DFT results

With HSE06+SOC, we obtain for holes in RbSc(SO4)2 (space group P-3m1) a (PF/τ)_max (300 K) of 24 ×10¹⁰ W/(m K² s), a (PF/τ)_max (600 K) of 26 ×10¹⁰ W/(m K² s) and a (PF/τ)_max (900 K) of 25 ×10¹⁰ W/(m K² s). With HSE, we obtain for the O 1s XPS peak of orthorhombic BT4 (space group #59) a binding energy EB (E_VBM = 0) of 526.26 eV. With r²SCAN+U and HSE06, we obtain for monoclinic Sr4LaMn5O13 (space group #6) (remark: signs depend on the cell's orientation) a d31 coefficient of -0.4 pC/N, a d32 coefficient of -0.3 pC/N, a d33 coefficient of 1.2 pC/N and a d35 coefficient of 0.2 pC/N. Calculations on hexagonal terbium trihydroxide (space group #176) with r²SCAN yield an rms vibrational amplitude of terbium along a single axis at T = 0 K of 0.032 Å, an rms vibrational amplitude of oxygen along a single axis at T = 0 K of 0.061 Å and an rms vibrational amplitude of hydrogen along a single axis at T = 0 K of 0.153 Å. Calculations on Li4Al3Ge3O12Br (space group P-43n) with r²SCAN yield a mean on-site force constant Φii of Li of 52 N/m, a mean on-site force constant Φii of Al of 472 N/m, a mean on-site force constant Φii of Ge of 634 N/m, a mean on-site force constant Φii of O of 303 N/m and a mean on-site force constant Φii of Br of 28 N/m. Calculations on monoclinic barium gallate (space group #9) with r²SCAN yield a mean on-site force constant Φii of Ba of 108 N/m, a mean on-site force constant Φii of Ga of 363 N/m and a mean on-site force constant Φii of O of 217 N/m. With r²SCAN, we obtain for trigonal SrCa2O3 (space group #164) an rms vibrational amplitude of strontium along a single axis at T = 298 K of 0.071 Å, an rms vibrational amplitude of calcium along a single axis at T = 298 K of 0.074 Å and an rms vibrational amplitude of oxygen along a single axis at T = 298 K of 0.080 Å. With r²SCAN, we obtain for orthorhombic La3InO6 (space group #36) a largest linear electro-optic coefficient of 2.71 pm/V, a maximum electro-optic figure of merit n³r of 24.6 pm/V and a maximum electro-optic figure of merit n³r/ε (ε along the field) of 1.42 pm/V. Calculations on Cu2ZnSiSe2S2 (space group Fmm2) with r²SCAN yield a maximum longitudinal piezoelectric coefficient e33* of 0.16 C m⁻², a longitudinal piezoelectric d constant maximised over direction of 1.6 pC/N, a max. piezo charge constant d (shear mode) of 1.8 pC/N, a magnitude of the hydrostatic piezoelectric coefficient dh of 1.3 pC/N, a largest longitudinal piezoelectric voltage constant of 19.1 mV m/N and a (k_t²)_max of 0.3 %. With r²SCAN+SOC, we obtain for holes in monoclinic Pt2SeS3 (space group #12) (remark: The undoped crystal's own electrons and holes change the coefficient by 10 μV/K or more up to 10¹⁹ per cm³ at 900 K, and the second set's often at heavier doping and lower temperature too. Those values, of which some even have their sign reversed, hang on the gap, and on giving electrons and holes the same relaxation time. r2SCAN usually makes a gap too narrow. HSE06 gives these bands a gap of 1.45 eV) a (PF/τ)_max (300 K) of 20 ×10¹⁰ W/(m K² s), a (PF/τ)_max (600 K) of 38 ×10¹⁰ W/(m K² s) and a (PF/τ)_max (900 K) of 53 ×10¹⁰ W/(m K² s). With r²SCAN+rVV10, we obtain for h-boron nitride (space group #194) (for T = 600 K) a phonon frequency at which cumulative κ_lat reaches 50% of the total of 583 1/cm and a phonon frequency at which cumulative κ_lat reaches 90% of the total of 835 1/cm. With r²SCAN, we obtain for huntite-type neodymium aluminium borate (for T = 600 K) a κ_lat of 5.1 W/m·K, a κ_lat without phonon-isotope scattering of 5.1 W/m·K, a lattice thermal conductivity at a grain size of 100 nm of 4.5 W/m·K, a lattice thermal diffusivity (D_lat) of 1.4 mm²/s, a constant-volume heat capacity of 3.73 MJ/(m³ K) and a heat-capacity-weighted anharmonic linewidth-to-frequency ratio in percent of 2.4. With r²SCAN, we obtain for enargite-type copper selenophosphate an isotropic average of the electronic dielectric tensor of 12.51. Calculations on orthorhombic Al3Te3I (space group #62) with r²SCAN and r²SCAN+rVV10 yield a static dielectric constant ε0 of 7.5. Calculations on monoclinic CaBiCuS3 (space group #11) with r²SCAN yield an optical permittivity ε_opt of 7.94, a vibrational part of the static dielectric constant of 25.0, a refractive index (RI) of 2.82, a double refraction of 0.393, a below-bandgap Fresnel reflectance of 0.227 and an electronic polarizability αe of 22.3 Å³ per formula unit. With r²SCAN+SOC, we obtain for holes in CaSn4Te5 (space group I4/mmm) (remark: The undoped crystal's own electrons and holes change the coefficient by 10 μV/K or more up to 10¹⁹ per cm³ at 600 K and up to 10¹⁹ at 900 K, and the second set's often at heavier doping and lower temperature too. Those values hang on the gap, and on giving electrons and holes the same relaxation time. r2SCAN usually makes a gap too narrow. HSE06 gives these bands a gap of 0.32 eV) a (PF/τ)_max (300 K) of 16 ×10¹⁰ W/(m K² s), a (PF/τ)_max (600 K) of 43 ×10¹⁰ W/(m K² s) and a (PF/τ)_max (900 K) of 72 ×10¹⁰ W/(m K² s).